| formula | symmetry | case | method | remark | result | lab value |
|---|---|---|---|---|---|---|
| Ag1 I1 Sr1 Te1 | P4/nmm | - | PET-OMat-S (machine-learned potential) | - | lowest optical phonon at the zone centre (negative if imaginary) 16.15 cm⁻¹ | - |
| caesium hexafluoroplatinate(IV) | P$\bar{3}$m1 | - | DFT (PBEsol) | - | lowest optical phonon at the zone centre (negative if imaginary) 54.57 cm⁻¹; mean electronic relative permittivity 2.588; long-wavelength refractive index (mean over directions) 1.609; birefringence (extraordinary less ordinary index) -0.041 | refractive index 1.573 (single crystal, middle principal value) |
| As3 K1 Mg4 | R$\bar{3}$m | - | MACE-MPA-0 (machine-learned potential) | - | lowest optical phonon at the zone centre (negative if imaginary) 57.00 cm⁻¹ | - |
| Cs2PuCl6 | P-3m1 | - | PET-OMat-S (machine-learned potential) | - | lowest optical phonon at the zone centre (negative if imaginary) 30.95 cm⁻¹ | - |
| germanium carbide | P6$_{3}$/mmc | uniaxial strain ε = -3.6% along [0001] | GFN1-xTB (tight binding) | doubtful: it relaxed to a cell whose proportions differ from the given one's by over 8% | lowest optical phonon at the zone centre (negative if imaginary) 21.52 cm⁻¹ | - |
| ordered Si$_{0.5}$Ge$_{0.25}$Sn$_{0.25}$ | Pmm2 | (001) biaxial strain, ε = +1.5% | DFT (PBEsol) | - | lowest optical phonon at the zone centre (negative if imaginary) 75.01 cm⁻¹ | - |
| CrCoAl | I4mm | - | MACE-MPA-0 (machine-learned potential) | doubtful: it relaxed to a cell whose proportions differ from the given one's by over 8% | lowest optical phonon at the zone centre (negative if imaginary) 196.3 cm⁻¹ | - |
| C$_{16}$H$_{22}$Br$_{6}$F$_{2}$P$_{2}$Sn | P$\bar{1}$ | - | rVV10 | - | lowest optical phonon at the zone centre (negative if imaginary) 24.99 cm⁻¹ | - |
| LuAgOSe | P4/nmm | - | DFT (r2SCAN) | - | lowest optical phonon at the zone centre (negative if imaginary) 31.10 cm⁻¹ | - |
| Ba1 Bi2 | P2$_{1}$/m | - | MACE-MPA-0 (machine-learned potential) | - | lowest optical phonon at the zone centre (negative if imaginary) 32.88 cm⁻¹ | - |
| Ru2VO6 | P-421m | - | SevenNet-l3i5 (machine-learned potential) | - | lowest optical phonon at the zone centre (negative if imaginary) 111.6 cm⁻¹ | - |
| Fe3 Ni7 Pd1 Pt1 | Pmmm | - | SevenNet-l3i5 (machine-learned potential) | - | lowest optical phonon at the zone centre (negative if imaginary) 72.49 cm⁻¹ | - |
| Ga2 O5 Zr1 | Cmcm | - | SevenNet-l3i5 (machine-learned potential) | - | lowest optical phonon at the zone centre (negative if imaginary) 31.84 cm⁻¹ | - |
| Au2 Co1 Ga1 Sc4 | R$\bar{3}$m | - | DFT (PBEsol) | - | lowest optical phonon at the zone centre (negative if imaginary) 15.47 cm⁻¹ | - |
| Na2ZnSnSe4 | I-42m | - | DFT (PBEsol) | - | lowest optical phonon at the zone centre (negative if imaginary) 63.84 cm⁻¹; mean electronic relative permittivity 7.628; long-wavelength refractive index (mean over directions) 2.762 | - |
| rubidium monouranate | I4/mmm | - | DFT (r2SCAN) | - | lowest optical phonon at the zone centre (negative if imaginary) 78.35 cm⁻¹; mean electronic relative permittivity 3.616; long-wavelength refractive index (mean over directions) 1.902; birefringence (extraordinary less ordinary index) -0.236 | - |